an O vacancy near the interface of monoclinic HfO2(001) on amorphous SiO2, 0.5 Å into the monoclinic HfO2 from interface 2, total charge 0, reaction: the O vacancy + H2 → 2 H on its cations
functional: r2SCAN+rVV10
remark: one path at one site in one model; the start is hardly a minimum; not checked against measurements
EIS − E(site⁰) − E(H₂, gas): 1.32 eV